TASK predicts that an O vacancy with added N near the interface of amorphous SiO2 on amorphous InGaZnO4 (6.4 Å into the amorphous InGaZnO4 from interface 1) (remark: one site in one model; the glass itself may hold the carrier; the defect moves or rebonds away from this site; includes a wider rearrangement of the stack; an unsure charge correction; the same calculation in HSE06 missed its lab check) has a thermodynamic transition level ε(+5/+4) relative to the valence band maximum of amorphous InGaZnO4 of 0.99 eV.
DFT-r2SCAN gives an O vacancy with added N near the interface of amorphous Al2O3 on amorphous InGaZnO4 (2.4 Å into the amorphous InGaZnO4 from interface 1) (remark: one site in one model; one charge is only metastable; the glass itself may hold the carrier; the defect moves or rebonds away from this site; includes a wider rearrangement of the stack; its depth differs with its charge; the same calculation in HSE06 missed its lab check) a thermodynamic transition level ε(+4/+3) relative to the valence band maximum of amorphous InGaZnO4 of 2.36 eV.
TASK predicts that H added to a Ga vacancy near the interface of amorphous HfO2 on amorphous InGaZnO4 (1.0 Å into the amorphous InGaZnO4 from interface 1) (remark: one site in one model; the glass itself may hold the carrier; includes a wider rearrangement of the stack; an unsure charge correction; its depth differs with its charge; the same calculation in HSE06 missed its lab check) has a thermodynamic transition level ε(+3/+1) relative to the valence band maximum of amorphous InGaZnO4 of 0.46 eV and a thermodynamic transition level ε(+1/0) relative to the valence band maximum of amorphous InGaZnO4 of 0.76 eV.